1. Er₂CoGe₂ (C2/m): DFT-r2SCAN electron occupation of the 4p subshell per germanium atom 3.0, germanium 4p band centre (filled states only, Fermi level at zero) -2.92 eV
2. BaAgMnCl₆ (P3̄1c): r²SCAN+U+rVV10 electron occupation of the 4d subshell per silver atom 9.7, silver 4d band centre (filled states only, Fermi level at zero) -2.59 eV, electron occupation of the 5p subshell per barium atom 6.0, barium 5p band centre (filled states only, Fermi level at zero) -11.61 eV, electron occupation of the 3d subshell per manganese atom 5.1, manganese 3d band centre (filled states only, Fermi level at zero) -3.67 eV
3. HoPt₂In (P6₃/mmc): DFT-r2SCAN electron occupation of the 5p subshell per indium atom 2.1, indium 5p band centre (filled states only, Fermi level at zero) -3.57 eV
4. HfRuRhGe (I4̄m2): DFT-r2SCAN electron occupation of the 4s subshell per germanium atom 1.3, germanium 4s band centre (filled states only, Fermi level at zero) -9.94 eV, electron occupation of the 4p subshell per germanium atom 2.8, germanium 4p band centre (filled states only, Fermi level at zero) -4.52 eV
5. C13H15NO4Zn (P-1): r²SCAN+rVV10 electron occupation of the 2p subshell per nitrogen atom 3.7, centroid of the occupied N 2p PDOS (E_VBM = 0) -5.19 eV, electron occupation of the 1s subshell per hydrogen atom 0.6, centroid of the occupied H 1s PDOS (E_VBM = 0) -5.89 eV, electron occupation of the 3d subshell per zinc atom 10, centroid of the occupied Zn 3d PDOS (E_VBM = 0) -5.14 eV
6. C₁₀H₁₁Cl₄GaN₂ (Cmc2₁): r²SCAN+rVV10 electron occupation of the 2p subshell per nitrogen atom 3.5, centroid of the occupied N 2p PDOS (E_VBM = 0) -4.68 eV, electron occupation of the 1s subshell per hydrogen atom 0.7, centroid of the occupied H 1s PDOS (E_VBM = 0) -5.48 eV, electron occupation of the 4s subshell per gallium atom 0.9, centroid of the occupied Ga 4s PDOS (E_VBM = 0) -8.03 eV
7. LaCo2Zn3 (Pmma): DFT-r2SCAN electron occupation of the 3d subshell per zinc atom 10, zinc 3d band centre (filled states only, Fermi level at zero) -7.38 eV
8. KNaMoO₂F₄ (P4/nmm): DFT-r2SCAN electron occupation of the 2p subshell per fluorine atom 5.6, centroid of the occupied F 2p PDOS (E_VBM = 0) -4.00 eV
9. PaNH₂ (Pmmn): DFT-r2SCAN electron occupation of the 1s subshell per hydrogen atom 1.0, centroid of the occupied H 1s PDOS (E_VBM = 0) -4.00 eV
10. Ni₂MnTe₃ (P2₁/m): r²SCAN+rVV10 electron occupation of the 5p subshell per tellurium atom 4.4, tellurium 5p band centre (filled states only, Fermi level at zero) -3.40 eV
11. K₄PaNp₃S₈ (R3̄m): r²SCAN+rVV10 electron occupation of the 3p subshell per potassium atom 6.0, potassium 3p band centre (filled states only, Fermi level at zero) -15.22 eV, electron occupation of the 6d subshell per protactinium atom 2.4, electron occupation of the 5f subshell per protactinium atom 1.8, protactinium 5f band centre (filled states only, Fermi level at zero) -1.40 eV, electron occupation of the 6d subshell per neptunium atom 2.0
12. PbUSiO₆·H₂O (P2₁/c): DFT-r2SCAN electron occupation of the 2p subshell per oxygen atom 4.8, centroid of the occupied O 2p PDOS (E_VBM = 0) -2.71 eV
13. BaNiSb2 (Cmcm): r²SCAN+rVV10 electron occupation of the 5p subshell per antimony atom 3.9, antimony 5p band centre (filled states only, Fermi level at zero) -3.01 eV
14. Sr₂PdTeO₆ (C2/m): DFT-r2SCAN electron occupation of the 4d subshell per palladium atom 8.6, centroid of the occupied Pd 4d PDOS (E_VBM = 0) -1.96 eV, electron occupation of the 5s subshell per tellurium atom 0.7, centroid of the occupied Te 5s PDOS (E_VBM = 0) -10.03 eV, electron occupation of the 5p subshell per tellurium atom 1.2, centroid of the occupied Te 5p PDOS (E_VBM = 0) -6.04 eV
15. C₁₄H₂F₁₀N₂O₂ (P2₁/c): r²SCAN+rVV10 electron occupation of the 2p subshell per carbon atom 2.2, centroid of the occupied C 2p PDOS (E_VBM = 0) -5.88 eV, electron occupation of the 1s subshell per hydrogen atom 0.5, centroid of the occupied H 1s PDOS (E_VBM = 0) -8.35 eV, electron occupation of the 2p subshell per oxygen atom 4.6, centroid of the occupied O 2p PDOS (E_VBM = 0) -3.27 eV
16. KTlRuO4 (P-1): r²SCAN+rVV10 electron occupation of the 4d subshell per ruthenium atom 5.5, centroid of the occupied Ru 4d PDOS (E_VBM = 0) -5.28 eV, electron occupation of the 2p subshell per oxygen atom 4.8, centroid of the occupied O 2p PDOS (E_VBM = 0) -3.55 eV